crystal; system; functional; remark; result
a bilayer of SnSSe (Se-Sn-S from the bottom) on ZrS2 in AbC BcA stacking; sites lettered from the bottom, anions in capitals, strained to a common lattice; rev-vdW-DF2 with spin-orbit coupling; not checked against measurements; "valence band maximum relative to the vacuum above (at Γ) -6.214 eV; share of the valence band maximum on layer 1 from the bottom 1 %; share of the valence band maximum on layer 2 from the bottom 99 %; conduction band minimum relative to the vacuum above (at M) -5.870 eV; share of the conduction band minimum on layer 1 from the bottom 81 %; share of the conduction band minimum on layer 2 from the bottom 19 %"
4L GaSe (AbbA/BaaB/AbbA/BaaB); sites lettered from the bottom, anions in capitals; DFT-LDA; not checked against measurements; "valence band maximum relative to the vacuum above -5.359 eV; conduction band minimum relative to the vacuum above -4.150 eV"
monolayer SnGeSSe in the SnS structure (Ge, S above, Sn, Se below); relaxed from a polar start; HSE06 on r2SCAN+rVV10 geometries; not checked against measurements; "valence band maximum relative to the vacuum above (at 0.76 of the way from Γ to X) -5.487 eV; conduction band minimum relative to the vacuum above (at Y) -3.824 eV"
AP-stacked CdI2-type ZnBr2-on-SnS2 bilayer in the AbC AcB registry; sites lettered from the bottom, anions in capitals, strained to a common lattice; r2SCAN+rVV10; not checked against measurements; "valence band maximum relative to the vacuum above (at 0.32 of the way from Γ to M) -7.075 eV; share of the valence band maximum on layer 1 from the bottom 96 %; share of the valence band maximum on layer 2 from the bottom 4 %; conduction band minimum relative to the vacuum above (at M) -5.102 eV; share of the conduction band minimum on layer 1 from the bottom 98 %; share of the conduction band minimum on layer 2 from the bottom 2 %"
a bilayer of α-In2Se3-type In2S3 (fourfold side down) on α-In2Se3-type In2S3 (fourfold side up) in AcBbA BcCaB stacking; under a vertical pressure of 8 GPa, sites lettered from the bottom, anions in capitals; optB86b-vdW; "not checked against measurements; a layer's own planes slip at some shifts, so it may keep its form only by symmetry"; "valence band maximum relative to the vacuum above -7.215 eV; conduction band minimum relative to the vacuum above -6.223 eV"
bilayer of HfSSe (S-Hf-Se from the bottom) on HfSSe (Se-Hf-S from the bottom) in AcB AcB stacking; sites lettered from the bottom, anions in capitals; optB86b-vdW; not checked against measurements; "valence band maximum relative to the vacuum above -5.846 eV; conduction band minimum relative to the vacuum above -5.219 eV"
a bilayer of GaSe-type GaInS2 (S-In-Ga-S from the bottom) on ZrS2 in AbC BccB stacking; sites lettered from the bottom, anions in capitals, strained to a common lattice; DFT-LDA; not checked against measurements; "valence band maximum relative to the vacuum above -6.129 eV; conduction band minimum relative to the vacuum above -5.121 eV"
pair of Al2Te3 monolayers isostructural with α-In2Se3 and stacked fourfold side to fourfold side as AcBbA (lower) and BcCaB (upper); sites lettered from the bottom, anions in capitals; HSE06 on r2SCAN+rVV10 geometries; not checked against measurements; "valence band maximum relative to the vacuum above (at 0.26 of the way from Γ to M) -6.034 eV; share of the valence band maximum on layer 1 from the bottom 1 %; share of the valence band maximum on layer 2 from the bottom 99 %; conduction band minimum relative to the vacuum above (at 0.91 of the way from Γ to M) -4.693 eV; share of the conduction band minimum on layer 1 from the bottom 57 %; share of the conduction band minimum on layer 2 from the bottom 43 %"
bilayer of CdI2-type ZnBr2 on ZrS2 in parallel AbC AbC stacking (sites lettered from the bottom); sites lettered from the bottom, anions in capitals, strained to a common lattice; rev-vdW-DF2; not checked against measurements; "valence band maximum relative to the vacuum above -6.564 eV; conduction band minimum relative to the vacuum above -5.361 eV"
antiparallel MgCl2/PtS2 heterobilayer with AbC BaC stacking (MgCl2 on top); sites lettered from the bottom, anions in capitals, strained to a common lattice; r2SCAN+rVV10; not checked against measurements; "valence band maximum relative to the vacuum above (at 0.25 of the way from Γ to K) -6.522 eV; share of the valence band maximum on layer 1 from the bottom 98 %; share of the valence band maximum on layer 2 from the bottom 2 %; conduction band minimum relative to the vacuum above (at 0.46 of the way from Γ to M) -4.528 eV; share of the conduction band minimum on layer 1 from the bottom 99 %; share of the conduction band minimum on layer 2 from the bottom 1 %"
a 6-layer stack of WSe2 in AbA CaC AbA BcB AbA BcB stacking; sites lettered from the bottom, anions in capitals; rev-vdW-DF2 with spin-orbit coupling; not checked against measurements; "valence band maximum relative to the vacuum above (at Γ) -5.058 eV; share of the valence band maximum on layer 1 from the bottom 1 %; share of the valence band maximum on layer 2 from the bottom 6 %; share of the valence band maximum on layer 3 from the bottom 23 %; share of the valence band maximum on layer 4 from the bottom 40 %; share of the valence band maximum on layer 5 from the bottom 25 %"
AP-InS/SnSe2 with GaSe-type InS above SnSe2, AbC AccA stacking; sites lettered from the bottom, anions in capitals, strained to a common lattice; HSE06 on r2SCAN+rVV10 geometries; not checked against measurements; "valence band maximum relative to the vacuum above (at 0.25 of the way from Γ to M) -6.597 eV; share of the valence band maximum on layer 1 from the bottom 100 %; share of the valence band maximum on layer 2 from the bottom 0.00 %; conduction band minimum relative to the vacuum above (at M) -5.101 eV; share of the conduction band minimum on layer 1 from the bottom 97 %; share of the conduction band minimum on layer 2 from the bottom 3 %"
a bilayer of WSSe (Se-W-S from the bottom) on WSSe (S-W-Se from the bottom) in AbA BcB stacking; at +2% biaxial strain, sites lettered from the bottom, anions in capitals; HSE06 on r2SCAN+rVV10 geometries; not checked against measurements; "valence band maximum relative to the vacuum above (at Γ) -5.928 eV; share of the valence band maximum on layer 1 from the bottom 45 %; share of the valence band maximum on layer 2 from the bottom 55 %; conduction band minimum relative to the vacuum above (at K) -4.408 eV; share of the conduction band minimum on layer 1 from the bottom 100 %; share of the conduction band minimum on layer 2 from the bottom 0.00 %"
HfSSe (S/Hf/Se, bottom to top) atop monolayer ZrS2, AbC BaC stacking; sites lettered from the bottom, anions in capitals, strained to a common lattice; HSE06 on r2SCAN+rVV10 geometries; not checked against measurements; "valence band maximum relative to the vacuum above (at Γ) -6.365 eV; share of the valence band maximum on layer 1 from the bottom 0.00 %; share of the valence band maximum on layer 2 from the bottom 100 %; conduction band minimum relative to the vacuum above (at M) -5.131 eV; share of the conduction band minimum on layer 1 from the bottom 97 %; share of the conduction band minimum on layer 2 from the bottom 3 %"
an antiparallel bilayer of CdI2-type ZnBr2 on SnSe2 in AbC BaC stacking; sites lettered from the bottom, anions in capitals, strained to a common lattice; DFT-LDA; not checked against measurements; "valence band maximum relative to the vacuum above -5.852 eV; conduction band minimum relative to the vacuum above -5.255 eV"
monolayer In2Se2Te in the α-In2Se3 structure with atomic sequence Se–In–Se–In–Te from bottom to top; relaxed from a polar start, fourfold metal below and sixfold above; DFT-LDA; "not checked against measurements; rough, as the gap is nearly or fully closed"; "valence band maximum relative to the vacuum above -5.402 eV; conduction band minimum relative to the vacuum above -5.417 eV"
a 6-layer stack of MoS2 in AbA CaC BcB CaC AbA BcB stacking; sites lettered from the bottom, anions in capitals; DFT-LDA; not checked against measurements; "valence band maximum relative to the vacuum above -5.532 eV; conduction band minimum relative to the vacuum above -4.792 eV"
Janus monolayer of SnS-type SiGeTe2 with the SiTe half above and the GeTe half below; relaxed from a polar start; PBEsol with spin-orbit coupling; "not checked against measurements; another form is lower than the polar one"; "valence band maximum relative to the vacuum above (at 0.74 of the way from Γ to X) -3.885 eV; conduction band minimum relative to the vacuum above (at 0.85 of the way from Γ to Y) -3.503 eV"
a CuInP2S6-type monolayer of AgLaP2S6; relaxed from a polar start, dipole pointing down; DFT-LDA; not checked against measurements; "valence band maximum relative to the vacuum above -6.502 eV; conduction band minimum relative to the vacuum above -4.196 eV"
a parallel bilayer of GaSe-type InTe in AbbA BccB stacking; sites lettered from the bottom, anions in capitals; rev-vdW-DF2 with spin-orbit coupling; not checked against measurements; "valence band maximum relative to the vacuum above (at 0.14 of the way from Γ to M) -5.153 eV; share of the valence band maximum on layer 1 from the bottom 47 %; share of the valence band maximum on layer 2 from the bottom 53 %; conduction band minimum relative to the vacuum above (at Γ) -4.329 eV; share of the conduction band minimum on layer 1 from the bottom 49 %; share of the conduction band minimum on layer 2 from the bottom 51 %"
bilayer of SnSSe (S-Sn-Se from the bottom) in AbC AcB stacking; sites lettered from the bottom, anions in capitals; DFT-LDA; not checked against measurements; "valence band maximum relative to the vacuum above -5.935 eV; conduction band minimum relative to the vacuum above -5.359 eV"
a 6-layer stack of WS2 in AbA CaC BcB CaC AbA BcB stacking; sites lettered from the bottom, anions in capitals; DFT-LDA; not checked against measurements; "valence band maximum relative to the vacuum above -5.392 eV; conduction band minimum relative to the vacuum above -4.495 eV"
bilayer of WSiGeN4 (N-Si-N-W-N-Ge-N from the bottom) in AbBcBbA CbBaBbC stacking; sites lettered from the bottom, anions in capitals; rev-vdW-DF2; not checked against measurements; "valence band maximum relative to the vacuum above -5.721 eV; conduction band minimum relative to the vacuum above -4.529 eV"
AbC BcA parallel bilayer, CdI2-type ZnCl2 on PtS2; sites lettered from the bottom, anions in capitals, strained to a common lattice; rev-vdW-DF2; not checked against measurements; "valence band maximum relative to the vacuum above -6.396 eV; conduction band minimum relative to the vacuum above -4.659 eV"